Simulation summary

## MoBr$_{4}$(g) + 2 Al(CH$_{3}$)$_{3}$(g) → Mo(s) + 2 Al(CH$_{3}$)Br$_{2}$(g) + 2 C$_{2}$H$_{6}$(g)
r2SCAN+rVV10//rev-vdW-DF2 results
remark: this method missed its lab check, putting depositions too far uphill
ZPE-uncorrected reaction energy (electronic energies only): -4.61 eV
reaction free energy ΔG(T = 200 °C, p$_{i}$ = 1 bar for each gas): -4.63 eV
reaction free energy ΔG(T = 300 °C, p$_{i}$ = 1 bar for each gas): -4.67 eV
reaction free energy ΔG(T = 400 °C, p$_{i}$ = 1 bar for each gas): -4.69 eV

## reaction Ru(MeCp)2(g) + 5/2 (CH3)3CNH2(g) → Ru(s) + 39/4 C2H4(g) + 5/2 HCN(g)
optB88-vdW//rev-vdW-DF2 results
remark: this method missed its lab check, putting depositions too far uphill
ZPE-uncorrected reaction energy (electronic energies only): 10.94 eV
reaction free energy ΔG(T = 200 °C, p$_{i}$ = 1 bar for each gas): 3.04 eV
reaction free energy ΔG(T = 300 °C, p$_{i}$ = 1 bar for each gas): 1.58 eV
reaction free energy ΔG(T = 400 °C, p$_{i}$ = 1 bar for each gas): 0.15 eV